Simulation summary

Calculations on substitutional Bi on the Co site (Bi_{Co}) in Mn2CoGe (F-43m, no. 216) (sublattice concentration 1/8) with r2SCAN (remark: doubtful: the run may have ended in a false, metastable or unconverged electronic or spin state) yield a substitution energy of 2.68 eV. With HSE06, we obtain for substitutional W on the Mo site (W_{Mo}) (next to 12 Al) in TiMo2Al8 (Cm, no. 8) (sublattice concentration 1/10) (remark: doubtful: it includes the strain energy of another functional's geometry) a substitution energy of 0.67 eV. Calculations on substitutional Ga on the B site (Ga_{B}) (site 4 of 4) in TiNb3B4 (Pmm2, no. 25) (sublattice concentration 1/16) with r2SCAN+SOC (remark: doubtful: it includes the strain energy of another functional's geometry) yield a substitution energy of 2.18 eV. With vdW-DF3-opt1, we obtain for substitutional Sb on the Sn site (Sb_{Sn}) (site 4 of 6) in Sn2GeSi (Pm, no. 6) (sublattice concentration 1/12) (remark: doubtful: it includes the strain energy of another functional's geometry) a substitution energy of 0.54 eV. With r2SCAN, we obtain for Cs substituting for Rb (10-fold site) in Rb5CoTeO2 (P4/mmm) (1 in 20) a substitution energy of -0.01 eV. With r2SCAN, we obtain for substitutional Mg on the Ni site (Mg_{Ni}) in PdNiGe (P4/nmm, no. 129) (sublattice concentration 1/8) a substitution energy of 1.49 eV. With PBEsol, we obtain for substitutional Ti on the Lu site (Ti_{Lu}) in pyrochlore lutetium stannate (sublattice concentration 1/8) a substitution energy of 3.31 eV. With HSE06, we obtain for substitutional As on the N site (As_{N}) in MgZr3N (Pmmm, no. 47) (sublattice concentration 1/6) a substitution energy of 3.50 eV. Calculations on substitutional W on the Ti site (W_{Ti}) in Ti3Ir2Sn3 (P-62m, no. 189) (sublattice concentration 1/9) with LDA (remark: doubtful: it includes the strain energy of another functional's geometry) yield a substitution energy of 1.97 eV. With PBEsol, we obtain for substitutional Si on the P site (Si_{P}) in Ag3PSe4 (P-43n, no. 218) (sublattice concentration 1/4) a substitution energy of -1.23 eV. With PBEsol, we obtain for substitutional Li on the Mg site (Li_{Mg}) (site 1 of 2) in Mg2ZrFeRh4 (P4/mmm, no. 123) (sublattice concentration 1/8) a substitution energy of 0.69 eV. Calculations on Sb substituting for Si in ZnSiO3 (Ibam) (1 in 12) with AM05 (remark: doubtful: it includes the strain energy of another functional's geometry) yield a substitution energy of 5.71 eV. Calculations on Pd substituting for Al in chalcopyrite CuAlSe2 (I-42d) (1 in 10) with PBEsol yield a substitution energy of 2.42 eV. With PET-OMAD-S (machine-learned potential), we obtain for substitutional Au on the Ag site (Au_{Ag}) in TiAg2Al9 (P4/mmm, no. 123) (sublattice concentration 1/8) a substitution energy of -0.69 eV. With r2SCAN, we obtain for Au substituting for Ru in RuN2 (Pnnm) (1 in 8) a substitution energy of 2.46 eV. Calculations on substitutional Hf on the La site (Hf_{La}) (site 2 of 2) in La6RuIr2Rh (R3, no. 146) (sublattice concentration 1/18) with r2SCAN+SOC (remark: doubtful: it includes the strain energy of another functional's geometry) yield a substitution energy of 0.48 eV. With PET-MAD-S 1.6 (machine-learned potential), we obtain for substitutional Si on the Ga site (Si_{Ga}) in Mg2RhGa (P6_3/mmc, no. 194) (sublattice concentration 1/8) a substitution energy of -0.12 eV. With r2SCAN+rVV10, we obtain for Se substituting for Si (site 3 of 3) in 6H-SiC (P63mc) (1 in 24) a substitution energy of 6.37 eV. Calculations on substitutional Hf on the Ta site (Hf_{Ta}) (site 1 of 3) in Ta2S3 (P6_322, no. 182) (sublattice concentration 1/24) with PBEsol yield a substitution energy of -0.97 eV. With PBEsol, we obtain for La substituting for Sr (site 3 of 3) in Sr5CaZn6 (C2/m) (1 in 15) a substitution energy of -0.36 eV. With MS1, we obtain for substitutional Na on the K site (Na_{K}) (next to 3 Bi and 6 K) in RbK2Bi (P-6m2, no. 187) (sublattice concentration 1/12) (remark: doubtful: it includes the strain energy of another functional's geometry) a substitution energy of 0.01 eV. Calculations on substitutional Sc on the Hf site (Sc_{Hf}) in hafnium germanate (HfGeO4) (P4/nbm, no. 125) (sublattice concentration 1/8) with PET-OMat-S (machine-learned potential) yield a substitution energy of 2.05 eV. With r2SCAN, we obtain for V substituting for Bi (3-fold site) in laitakarite (Bi4Se3) (R-3m) (1 in 16) (remark: doubtful: it includes the strain energy of another functional's geometry) a substitution energy of 1.65 eV. Calculations on substitutional Pd on the Sn site (Pd_{Sn}) in stannite copper cadmium tin sulfide (sublattice concentration 1/4) with HSE06 (remark: doubtful: it includes the strain energy of another functional's geometry) yield a substitution energy of 2.91 eV.